Computed values

crystal	space group	case	functional	remark	result
wurtzite Al0.67Sc0.33N doped with 8.33% Ga on the cation sites	-	(0001) film, +3% biaxial strain, one Al28Sc16Ga4N48 SQS, lowest-barrier unconstrained switching path found, 48 f.u.	HSE06 on r2SCAN+rVV10 geometries	not checked against measurements	ferroelectric switching energy barrier 45.1 meV per formula unit
SiI2 adsorbed on Si/Ti-terminated C54-TiSi2(131) (axes a < b < c)	-	-	RPBE//rev-vdW-DF2	the same calculation in rev-vdW-DF2 missed its lab check; some starts fell apart, so it may be short-lived	adsorption energy E_ads (negative = bound) -2.15 eV; formation energy (gas-phase references: HI, SiH4, H2) -2.18 eV
amorphous In-Ga-Zn-O (In:Ga:Zn = 1:1:4)	-	Ga atom (bonded to 4 O; 3.44 Å from the defect) at an O vacancy (charge +2; the missing O was bonded to 1 In and 3 Zn; nearest metals Zn at 2.0 Å, Zn at 2.3 Å, In at 2.4 Å, Zn at 2.6 Å and Zn at 3.3 Å)	DFT (r2SCAN)	such values missed their lab check; a learned potential made the glass	⁷¹Ga quadrupole coupling constant (C_Q) -12.9 MHz; electric-field-gradient (EFG) asymmetry η 0.59
hexagonal gallium nitride	-	F–H complex (F_i–H_i), charge 0, atom: Ga with 3 N at 1.91 to 1.93 Å and 1 F at 1.94 Å, 1.9 Å from the defect	PBEsol ΔSCF on r2SCAN geometries	such values missed their lab check, which had only other elements	Ga 2p core-level binding energy shift from the defect-free crystal 0.57 eV
hydrogenated a-Si containing 10 atomic percent hydrogen (represented by H12Si108)	-	reaction Si-H + H2 → Si-H + H2 of one molecule with one Si-H bond, at one 1.49 Å bond picked as typical, with the attacked Si bonded to 1 H and 3 Si, and the leaving H to 1 Si, in the product	r2SCAN+rVV10	a learned potential made the glass	Bader charge on Si at the site of attack 0.77 e; partial charge (Bader) on the attacking H of the molecule -0.62 e
CuAl	C2/m, No. 12	aluminum-on-copper-site plus copper monovacancy pair, unit cell angle β = 125°	PBEsol + transition-state theory with r2SCAN vibrations	the same calculation in r2SCAN missed its lab check on diffusion in compounds; a lower path may exist; the path runs obliquely to this direction	log10 of the defect diffusion coefficient along the c axis in cm²/s at 300 °C -15.0
amorphous In-Ga-Zn-O (In:Ga:Zn = 1:4:1)	-	Ga atom (bonded to 5 O at 1.83 to 2.15 Å), defect-free, melt-quenched sample 2	LAK on r2SCAN geometries	such values missed their lab check; a learned potential made the glass	⁷¹Ga quadrupole coupling constant (C_Q) 18.7 MHz
HF adsorbed on amorphous HfO2 with 6.7 F per nm²	-	coverage 0.84 per nm², reacted: split into F (on Hf) and H (on O), 1 F-H bond opened	ωB97M-V//r2SCAN+rVV10	not checked against measurements; one small patch, and a learned potential made the glass; the surface is metastable, as it has a lower form; other products may be lower	E_ads for reactive adsorption from the gas phase (negative if exothermic) -1.47 eV
OH on an initially clean (010) face of NiSi, orthorhombic Pnma cell, shortest axis b	-	adsorbed as the whole molecule, 0.89 per square nanometre	vdW-DF2	the thin slab distorts; the surface is metastable, as it has a lower form	shortest O(adsorbate)-Si(surface) bond length 1.68 Å
wurtzite AlN doped with 8.33% Yb on the cation sites	-	0 GPa, Al44Yb4N48 quasirandom supercell, single configuration	DFT-PBEsol	-	ε⊥^S (static, E ⊥ c) 8.74; static dielectric constant parallel to c at constant strain, ε∥^S 10.68
amorphous InGaZnO4 with a low mass density of 5.53 g cm⁻³	-	O atom (bonded to 3 In at 2.06 to 2.10 Å), defect-free, melt-quenched sample 4	LAK on r2SCAN geometries	such values missed their lab check; a learned potential made the glass	oxygen-17 quadrupolar coupling C_Q 3.49 MHz
gaseous Mo(cod)(CO)4	-	name: tetracarbonyl(1,5-cyclooctadiene)molybdenum	ωB97M-V//ωB97X-D3(BJ)	-	C 2p character of the added electron's orbital in the geometry-optimised anion 59 %; O 2p character of the added electron's orbital in the geometry-optimised anion 20 %; Mo 4d character of the added electron's orbital in the geometry-optimised anion 8 %; C 2s character of the added electron's orbital in the geometry-optimised anion 5 %; proportion of the added electron's orbital lying outside the occupied shells of the free atoms at the optimized anion geometry 6 %; excess-electron orbital RMS radius (optimised anion) 2.3 Å
the aqueous cleavage of the Ge-O bond of GeF3-OGe(OH)3 (a cluster model of GeO2) by HF2⁻	-	3 further explicit waters, etchant at 1 mol/L, associative path	ωB97M-V/C-PCM//B3LYP-D4	this method missed its lab check	relative Gibbs energy of the pre-reactive complex (25 °C, separated reactants as zero) 18.9 kJ mol⁻¹; ΔG for forming the first intermediate, an adduct, from the separate reactants at 25 °C -62.4 kJ mol⁻¹; Gibbs energy at 25 °C of the second transition state, where the germanium–oxygen bond forms, referenced to infinitely separated reactants -62.6 kJ mol⁻¹; Gibbs energy ΔG of the 2nd intermediate (addition complex) relative to the infinitely separated reactants at 25 °C -82.5 kJ mol⁻¹; TS3 free energy relative to infinitely separated reactants (Ge–O scission with 3 H transfers, T = 25 °C) -56.4 kJ mol⁻¹; ΔG of the product complex vs. separated reactants (25 °C) -100.6 kJ mol⁻¹
OH-terminated amorphous TiO2 (4.1 OH nm⁻²)	-	reaction O-[C5H13O2Si]* + MoO2Cl2 → O-MoOCl2(O[C5H13O2Si])* at a full inhibitor layer of trimethoxy(propyl)silane (bound by Si(nPr)(OMe)3 + H* → SiC5H13O2* + CH4O; 2.0 per nm²), 1.46 nm² supercell	rev-vdW-DF2//r2SCAN+rVV10	not checked against measurements; one patch of a glass that a learned potential made	ΔE, separated reactants → adsorbed products -0.40 eV
OH-terminated 4H-SiC(0001) (one OH per surface Si atom)	-	Hf atom (in C6H18HfN3; bonded to 3 N, and to 3 O of the surface) of the adsorbed product of the step O-H* + Hf(NMe2)4 → O-Hf(NMe2)3* + HNMe2, adsorbed at an areal density of 1.02/nm²	HSE06 ΔSCF on r2SCAN+rVV10 geometries	its lab check passed, but had no case like this; an idealized termination; its calibration, in a metal, may not carry over; the product may have lower forms; less sure for a transition metal in a compound	Hf 4f7/2 BE (vs. E_vac of the adsorbate-free surface, one-point calibration to experiment) 20.38 eV
the gas-phase dissociative electron attachment e⁻ + Ir(C5Me5)(C2H4)2 → Ir(C2H4)2 + C5Me5⁻	-	-	ωB97M-V//ωB97X-D3(BJ)	not checked against measurements	thermochemical threshold at 0 K 2.63 eV
near-interface trivalent silicon (two Si back bonds, one O back bond), HfO2/SiO2 bilayer on Si(001)	-	0.5 Å into the Si from interface 4, the lower (001) face of Si against SiO2, total charge 0, reaction: Si-H + NH3 → Si-NH2 + H2	DFT (r2SCAN)	one path at one site in one model; the products have a lower arrangement; only H's modes are counted; not checked against measurements	ΔZPE of the forward barrier for H -0.195 eV; zero-point energy correction to the forward activation energy, with deuterium -0.138 eV; ΔZPE‡_rev (H) -0.024 eV; zero-point contribution to the barrier of the back reaction with deuterium -0.017 eV; ΔZPE of reaction for H -0.171 eV; zero-point energy contribution to ΔE of reaction, with deuterium -0.121 eV
aluminum nitride (AlN)	P63mc, No. 186	aluminum recoil atom, wurtzite, PKA bonded to 4 N, 192-atom supercell at 0 K, recoil direction [0.91 -0.22 -0.69 -1], 48° from the direction to a bonded neighbor, impact parameter 0.9 Å with the N atom 4.3 Å ahead, single trajectory at a PKA energy of 42.8 eV	HSE06 on r2SCAN geometries	not checked against measurements	E_stored (relaxed defect configuration) 11.34 eV
Sn in place of one Ru atom 0.7 Å below the Ru(10-10) surface	-	Sn relaxes off the site	RPBE on rescaled rev-vdW-DF2 geometries	the same calculation in rev-vdW-DF2 missed its lab check on pure metals	energy change on replacing one ruthenium atom with tin (source: solid α-tin, sink: solid ruthenium) -1.18 eV; E_seg (vs. equivalent site 4.6 Å deep, negative when this site is preferred) -2.04 eV
Al5W	P6322, No. 182	relaxed using the r2SCAN functional	PBEsol + Boltzmann transport with a constant relaxation time	the same calculation in r2SCAN missed its lab check on Hall coefficients for a constant mean free path	ordinary RH at 295 K (H ∥ a, low-field limit, negative if electron-like) -4.07 ×10⁻¹⁰ m³/C; ordinary Hall resistivity per unit field ρH/B at 295 K for weak B along c (negative for electron-like conduction) -1.38 ×10⁻¹⁰ m³/C; orientation-averaged normal Hall coefficient at 295 K (low field, negative for n-type conduction) -3.17 ×10⁻¹⁰ m³/C
second transition state in the aqueous cleavage of the Si-O bond of Si(C3H7)(OH)2-OSiH3 (a cluster model of a low-k film or a silane's monolayer) by HF with H3O⁺	-	3 further explicit waters, etchant at 1 mol/L, its parts already together, associative path; at this point: 2 H transfers	ωB97M-V/SMD//B3LYP-D4	-	Wiberg bond index of the Si–O bond to the leaving group 0.42; IAO charge on the central Si atom 1.83 e; leaving O atom charge (IAO) -0.92 e
single Pd adatom on the Ni(111) surface	-	-	r2SCAN+rVV10	this method missed its lab check on barriers	Ed (hopping, easiest direction) 0.095 eV
Co(cyclo[CCHCHCHCH])(CO)2 adsorbed on Co/Si-terminated CoSi(100)	-	-	rev-vdW-DF2	some starts fell apart, so it may be short-lived	r_max(C–O), adsorbate-internal bonds 1.18 Å
boron nitride (BN)	F-43m, No. 216	H dopant on a N site (HN), defect charge +1, spin moment 1 μB, 1×10²⁰ defects per cm³, 300 K, BTE-RTA, phonon-electron scattering not included	HSE06 (partly with r2SCAN force constants) + T-matrix and Boltzmann transport	the same calculation in r2SCAN missed its lab check on dopants that give free carriers; the defect's scattering is probably a little low; leaves out scattering by the defect's spin or reorientation; from a small supercell, whose images affect the defect strongly	frequency up to which the spectral thermal conductivity integrates to 50% of κ_lat 6.0 THz; phonon mean free path Λ corresponding to a normalized cumulative thermal conductivity of 50% 310 nm